Simulation summary

DFT-r2SCAN run on monoclinic Ag2HgGeSSe3 in Cm, (0 1 0) slab, 12.4 Å slab finished: surface energy γ = 0.32 J/m^2
DFT-r2SCAN run on orthorhombic Mg3CuZn2CdSi2 in Amm2 finished: lattice constant a = 4.064 Å, lattice parameter b = 11.19 Å, cell length c = 6.791 Å, ρ_calc = 4.689 g/cm^3, mean nearest-neighbor separation = 2.599 Å, mean bond length at the Mg site for 15-fold coordination = 3.104 Å
TM run on LaPd4Zn8 in C2/m finished: near-Fermi-level density of states (DOS, window half-width ≈ 0.4 eV) = 0.469 states/eV per atom
r2SCAN+rVV10 run on Ca4Tl4S4Br3Cl in R3m finished: ρ_calc = 4.989 g/cm^3, mean nearest-neighbor separation = 2.872 Å, lattice constant a = 8.187 Å, cell length c = 23.76 Å, mean bond length at the Cl site for 3-fold coordination = 2.800 Å, mean bond length at the Br site for 3-fold coordination = 2.954 Å
mBEEF run on hexagonal MnAl2Si in P63/mmc, Zn incorporated on the Al sublattice (Zn_Al), 1 in every 16 substituted (remark: doubtful: it includes the strain energy of another functional's geometry) finished: substitution energy = 0.53 eV
HISS run on Co2Pt2Cu in Imm2, (010) surface, 7.2 Å film finished: near-Fermi-level density of states (DOS, window half-width ≈ 0.2 eV) = 0.299 states/eV per atom, spin polarisation in the vicinity of the Fermi level = -18.47 %, largest on-site spin moment = 2.418 μB
DFT-PBEsol run on monoclinic Co2AgCu2Al5 in Cm, (0 1 0) slab, 8.0 Å slab finished: surface energy γ = 1.69 J/m^2
SCAN+rVV10 run on trigonal HfTi2SnS8 in P3m1, P incorporated on the S sublattice (P_S) (site 6 of 8), 1 in every 24 substituted (remark: doubtful: it includes the strain energy of another functional's geometry) finished: substitution energy = 2.44 eV
optB86b-vdW run on rhombohedral NiSe in R-3m, sheet, N = 2 layers finished: calculated E_gap = 0.00 eV
DFT-PBEsol run on monoclinic Mg2Pd3Zn4 in C2/m finished: near-Fermi-level density of states (DOS, window half-width ≈ 0.2 eV) = 0.298 states/eV per atom, Voigt–Reuss–Hill shear modulus = 37.19 GPa, E_VRH = 100.7 GPa, Voigt-Reuss-Hill Poisson ratio ν_VRH = 0.354, polycrystalline longitudinal sound velocity = 4.544 km s⁻¹, transverse acoustic velocity v_T in polycrystalline form = 2.162 km s⁻¹
DFT-r2SCAN run on Ag3TiF7 in R3m, V substituting for Ti, 1 in 4 finished: calculated width of the largest electronic gap close to E_F = 1.004 eV, calculated HOMO-LUMO energy gap ΔE_HL = 0.000 eV
rVV10 run on MgSn2O3 in Pmm2, sheet, 1 layer finished: cleavage energy E_cl = 0.37 J/m^2
r2SCAN+D3(BJ) run on hexagonal Ta2Nb4CN5 in P-6m2, P incorporated on the N sublattice (P_N) (site 1 of 3), 1 in every 20 substituted finished: near-Fermi-level density of states (DOS, window half-width ≈ 0.4 eV) = 0.286 states/eV per atom
DFT-r2SCAN run on monoclinic SrRuSi2 in P21/m, (1 0 0) slab, 9.0 Å slab finished: near-Fermi-level density of states (DOS, window half-width ≈ 0.2 eV) = 0.382 states/eV per atom
DFT-HSE06 run on monoclinic Ba2Mg6In in C2/m, (1 0 0) slab, 5.3 Å slab finished: near-Fermi-level density of states (DOS, window half-width ≈ 0.2 eV) = 0.708 states/eV per atom
DFT-HSE06 run on Y2Tl2SSe3 in P3m1, neutral S vacancy, 32-atom cell, from the pure elements (remark: doubtful: it includes the strain energy of another functional's geometry) finished: E_f = 4.25 eV
DFT-r2SCAN run on BeO in F-43m, (110) surface, 13.4 Å film finished: CBM depth below vacuum = 0.99 eV [experiment: BeO (P63mc): electron affinity = 1.5 eV]
SG4 run on Cd2ZnS2Te in Imm2 finished: calculated lowest direct band-gap energy E_dir = 0.490 eV
DFT-r2SCAN run on orthorhombic TaNi5 in Cmmm, Ti incorporated on the Ta sublattice (Ti_Ta), 1 in every 6 substituted finished: lattice constant a = 3.586 Å, lattice parameter b = 10.60 Å, cell length c = 3.606 Å, ⟨d⟩ from the doped site to its 12 NNs = 2.527 Å, volumetric strain based on volume per atom = -0.581 %
DFT-PBEsol run on rhombohedral Fe2Sb3 in R-3c, (10-11) slab, 5.2 Å slab finished: electron work function = 4.57 eV
r2SCAN+D3(BJ) run on LiScSi2O6 pyroxene in C2/c, (0 0 1) slab, 7.5 Å slab finished: surface energy γ = 1.74 J/m^2
rigid-ion Morse (force field) run on orthorhombic Ti2GeO6 in C222 (remark: doubtful: the cell and its end members may not have kept one structure) finished: formation energy referenced to the P6222 phases of TiO2 and GeO2 = 0.876 meV/atom
DFT-r2SCAN run on BaCdOS in P63mc, (11-20) surface, 10.4 Å film finished: valence band maximum below the vacuum level = 4.74 eV
DFT-PBEsol run on orthorhombic Hf2ZrRu3Co3Al3 in Imm2 finished: cell volume per atom = 14.2 Å^3/atom